When GaN (P63mc) with Sn on 6.25% of the N sites (2.7×10²¹ cm⁻³) (periodic array of neutral dopants, at the undoped r2SCAN lattice, no spin-orbit coupling) is calculated with HSE06 on r2SCAN geometries (remark: not checked against measurements), the magnetic moment per impurity atom is 0.78 μB, the local magnetic moment of Sn is 0.27 μB and the magnetic moment on the atoms neighboring Sn is 0.14 μB.

We ran r2SCAN on r2SCAN+rVV10 geometries on 2H-MoTe2:Br (P63/mmc, 6.25% Te-site substitution, [Br] = 1.6×10²¹ cm⁻³) (bulk layered crystal, periodic array of neutral dopants, at the undoped r2SCAN+rVV10 lattice, site symmetry m, no spin-orbit coupling) (remark: not checked against measurements; another form is close in energy, and other methods may prefer it; its carriers are neither clearly free nor bound) and found that its magnetic moment per impurity atom is 0.99 μB, its local magnetic moment of Br is 0.02 μB and its magnetic moment on the atoms neighboring Br is 1.25 μB.

We ran r²SCAN on ZnTe (F-43m) with In on 1.56% of the Zn sites (2.8×10²⁰ cm⁻³) (periodic array of neutral dopants, at the undoped r2SCAN+rVV10 lattice, no spin-orbit coupling) (remark: not checked against measurements; its carriers are neither clearly free nor bound) and found that its magnetic moment per impurity atom is 0.91 μB, its local magnetic moment of In is 0.25 μB and its magnetic moment on the atoms neighboring In is 0.39 μB.

We ran TASK on r2SCAN geometries on the 3C polytype of SiC (F-43m) with manganese substituting for 3.12% of the silicon at a dopant density of 1.5×10²¹ cm⁻³ (periodic array of neutral dopants, at the undoped r2SCAN lattice, no spin-orbit coupling) (remark: not checked against measurements) and found that its magnetic moment per impurity atom is 3 μB, its local magnetic moment of Mn is 3.25 μB and its magnetic moment on the atoms neighboring Mn is -0.42 μB.

When 2H-MoSe2 (space group P63/mmc) with Cl replacing 2.08% of the Se atoms (6.7×10²⁰ cm⁻³) (bulk layered crystal, periodic array of neutral dopants, at the undoped r2SCAN+rVV10 lattice, site symmetry 3m, no spin-orbit coupling) is calculated with LAK on r2SCAN+rVV10 geometries (remark: not checked against measurements; another form is close in energy, and other methods may prefer it; its carriers are neither clearly free nor bound), the magnetic moment per impurity atom is 0.94 μB, the local magnetic moment of Cl is 0.03 μB and the magnetic moment on the atoms neighboring Cl is 0.98 μB.

We ran LAK on r2SCAN+rVV10 geometries on 2H-WS2 (space group P63/mmc) with F replacing 2.08% of the S atoms (7.7×10²⁰ cm⁻³) (bulk layered crystal, periodic array of neutral dopants, at the undoped r2SCAN+rVV10 lattice, site symmetry m, no spin-orbit coupling) (remark: not checked against measurements; another form is close in energy, and other methods may prefer it) and found that its magnetic moment per impurity atom is 1 μB, its local magnetic moment of F is 0.05 μB and its magnetic moment on the atoms neighboring F is 0.76 μB.

We ran TASK on r2SCAN+rVV10 geometries on HfS2 (P-3m1) with P on 2.08% of the S sites (6.2×10²⁰ cm⁻³) (bulk layered crystal, periodic array of neutral dopants, at the undoped r2SCAN+rVV10 lattice, no spin-orbit coupling) (remark: not checked against measurements) and found that its magnetic moment per impurity atom is 1 μB, its local magnetic moment of P is 0.35 μB and its magnetic moment on the atoms neighboring P is 0.01 μB.

We ran HSE06 on r2SCAN geometries on InGaZnO4:Se (R3m, 11.1% substitution on the Ga site, [Se] = 1.4×10²¹ cm⁻³) (crystal with Ga and Zn in separate layers, periodic array of neutral dopants, at the undoped r2SCAN lattice, site symmetry m, no spin-orbit coupling) (remark: not checked against measurements; another form is close in energy, and other methods may prefer it) and found that its magnetic moment per impurity atom is 1 μB, its local magnetic moment of Se is 0.45 μB and its magnetic moment on the atoms neighboring Se is 0.26 μB.

When Mo-doped Zn2SnO4 (P4122) with 6.25% of the Sn sites substituted (7.7×10²⁰ cm⁻³) (periodic array of neutral dopants, at the undoped r2SCAN lattice, no spin-orbit coupling) is calculated with LAK on r2SCAN geometries (remark: not checked against measurements), the magnetic moment per impurity atom is 2 μB, the local magnetic moment of Mo is 1.71 μB and the magnetic moment on the atoms neighboring Mo is 0.09 μB.

When Ta-doped Zn2SnO4 (P4122), 12.5% Ta_Zn, 3.1×10²¹ cm⁻³ (periodic array of neutral dopants, site beside 6 O, at the undoped r2SCAN lattice, site symmetry 1, no spin-orbit coupling) is calculated with TASK on r2SCAN geometries (remark: not checked against measurements; its carriers are neither clearly free nor bound), the magnetic moment per impurity atom is 1 μB, the local magnetic moment of Ta is 0.74 μB and the magnetic moment on the atoms neighboring Ta is -0.01 μB.

We ran LAK on r2SCAN geometries on AlP (F-43m) with a substitutional germanium concentration of 1.5×10²¹ cm⁻³ (6.25% of the aluminum sublattice) (periodic array of neutral dopants, at the undoped r2SCAN lattice, no spin-orbit coupling) (remark: not checked against measurements; its carriers are neither clearly free nor bound) and found that its magnetic moment per impurity atom is 0.80 μB, its local magnetic moment of Ge is 0.15 μB and its magnetic moment on the atoms neighboring Ge is 0.17 μB.

We ran LAK on r2SCAN geometries on MgZnO2 (Pmc21) with 6.25% of the Zn sites occupied by Mo (1.3×10²¹ cm⁻³) (ordered alloy, periodic array of neutral dopants, at the undoped r2SCAN lattice, site symmetry 1, no spin-orbit coupling) (remark: not checked against measurements; another form is close in energy, and other methods may prefer it; its carriers are neither clearly free nor bound) and found that its magnetic moment per impurity atom is 3.94 μB, its local magnetic moment of Mo is 2.79 μB and its magnetic moment on the atoms neighboring Mo is 0.32 μB.

We ran r²SCAN on InGaZnO4:V (R3m, 11.1% substitution on the Ga site, [V] = 1.4×10²¹ cm⁻³) (crystal with Ga and Zn in separate layers, periodic array of neutral dopants, at the undoped r2SCAN lattice, site symmetry m) (remark: not checked against measurements; another form is close in energy, and other methods may prefer it) and found that its magnetic moment per impurity atom is 1.93 μB, its average linear lattice strain if the cell were allowed to relax is 0.107 %, its c-axis lattice strain upon cell relaxation is 0.133 %, its in-plane lattice strain (⊥ c) on relaxing the cell is 0.094 %, its fractional lattice constant change divided by dopant number density is 0.78 Å3 and its calculated band gap change due to dopant-induced lattice strain alone is -0.013 eV.

When γ-InSe:Cd (R3m) with 6.25% of In replaced by Cd (1.1 × 10^21 cm^-3) (bulk layered crystal, periodic array of neutral dopants, site beside 3 Se and 1 In (in its layer's lower half, along z), at the undoped r2SCAN+rVV10 lattice, site symmetry 3m, no spin-orbit coupling) is calculated with HSE06 on r2SCAN+rVV10 geometries (remark: not checked against measurements; another form is close in energy, and other methods may prefer it; unreliable, as the coarse k-mesh may polarize the carriers falsely), the magnetic moment per impurity atom is 0.88 μB, the local magnetic moment of Cd is 0.04 μB and the magnetic moment on the atoms neighboring Cd is 0.23 μB.

We ran LAK on r2SCAN geometries on Si (Fd-3m) doped with 0.781 at.% substitutional Cd (3.9×10²⁰ cm⁻³) (periodic array of neutral dopants, at the undoped r2SCAN lattice, no spin-orbit coupling) (remark: not checked against measurements; its carriers are neither clearly free nor bound) and found that its magnetic moment per impurity atom is 1.97 μB, its local magnetic moment of Cd is 0.19 μB and its magnetic moment on the atoms neighboring Cd is 0.38 μB.

When Cd-doped cubic BN (F-43m) with 1.56% of the B sites substituted (1.3×10²¹ cm⁻³) (periodic array of neutral dopants, at the undoped r2SCAN lattice, no spin-orbit coupling) is calculated with TASK on r2SCAN geometries (remark: not checked against measurements), the magnetic moment per impurity atom is 1 μB, the local magnetic moment of Cd is 0.14 μB and the magnetic moment on the atoms neighboring Cd is 0.47 μB.